Computed values

- BaCaHfSnO₆ in F4̄3m: HSE06 theoretical E_gap 5.5 eV
- SrAuAs in P-6m2: HSE06 theoretical E_gap 0.0 eV
- Ba₂PdZn₅ in Cmcm: r2SCAN theoretical E_gap 0.0 eV
- Na₂ZnB₂O₅ in C2/c: r2SCAN theoretical E_gap 4.0 eV